Calculated properties

gaseous Ge(SH) (name: (sulfanyl)germanium) was studied in ωB97X-D3(BJ), where its harmonic vibrational wavenumber (mode 1 of 3, in increasing order) equals 418 cm⁻¹, its harmonic vibrational wavenumber (mode 2 of 3, in increasing order) equals 661 cm⁻¹ and its harmonic vibrational wavenumber (mode 3 of 3, in increasing order) equals 2710 cm⁻¹.